DFT results

crystal & space group & case & functional & polarization contrast in reflectance at 555 nm [points] \\
\hline
ScTiN₂ & Fd-3m & - & r2SCAN meta-GGA & 0 \\
Li2Cu9NiGa4S16 & I-42m & wavelength: 555, thickness: 200 & r2SCAN meta-GGA & 4 \\
Zn₃In₂₀SnO₃₂ & P-43m & - & r²SCAN+rVV10 & 0 \\
Sr₃FeWMoO₉ & P4mm & wavelength: 555, thickness: 200 & r2SCAN meta-GGA & 15 \\
W₆O₁₅N & Pmma & - & r2SCAN meta-GGA & 48 \\
CaTm₅MgS₈ & P4₂/mmc & - & r2SCAN meta-GGA & 0 \\
Sr₃FeVReO₉ & P-3m1 & - & r2SCAN meta-GGA & 4 \\
Mg₈Ti₄O₇N₅ & C2/m & - & r2SCAN meta-GGA & 31 \\